Computed values

crystal  space group  method  remark  magnetic moment [μB/atom]
LiBaMgGaGeN4  P2/m  r²SCAN  -  0.00
Sn<sub>4</sub>SrTe<sub>5</sub>  I4  r2SCAN+rVV10  -  0.00
CrYO<sub>4</sub>F  C2/m  r²SCAN  -  0.00
In<sub>3</sub>Au<sub>5</sub>RhLa<sub>3</sub>  P3m1  r²SCAN  -  0.00
IrFeMnSi  P4/nmm  r²SCAN  the magnetic order is undecided  0.00
RePbO<sub>4</sub>F  P-1  r2SCAN+rVV10  -  0.00
ReNaO<sub>4</sub>  I4<sub>1</sub>/a  HSEsol  -  0.00
Ti<sub>4</sub>ScC<sub>4</sub>O  I4/mmm  r²SCAN  -  0.00
LiBO<sub>2</sub>  Pbcm  r²SCAN  -  0.00
Li2In4AlAs3Se4  Cmc21  r2SCAN+rVV10  -  0.00
TiCu<sub>4</sub>TeSe<sub>3</sub>  R3m  HSE06  -  0.00
WNd<sub>6</sub>O<sub>12</sub>  R-3  r²SCAN  4f moments left out  0.00
PtRh  P2/m  PBEsol  -  0.00
BiIO<sub>7</sub>S  P2<sub>1</sub>/c  r2SCAN+rVV10  -  0.00
HgMg<sub>3</sub>Se<sub>4</sub>  P-43m  r²SCAN  -  0.00
KB3S5  C2  r²SCAN  -  0.00
δ-BiB<sub>3</sub>O<sub>6</sub>  -  r²SCAN  -  0.00
GaLu<sub>6</sub>La<sub>2</sub>  I4/mmm  r²SCAN  the magnetic order is undecided  0.00
K5Re(CN)6  C2/m  r2SCAN+rVV10  -  0.00
GaCuNi<sub>8</sub>Co<sub>6</sub>  I4/mmm  r²SCAN  -  1.02
Cu<sub>2</sub>Si<sub>2</sub>O<sub>5</sub>  I4/mmm  r2SCAN+U  -  0.00
W<sub>2</sub>HgSmO<sub>8</sub>  P-1  r²SCAN  4f moments left out  0.00
GaBO3  Cmcm  r²SCAN  -  0.00
Hf<sub>4</sub>S<sub>7</sub>Cl  P3m1  r2SCAN+rVV10  -  0.00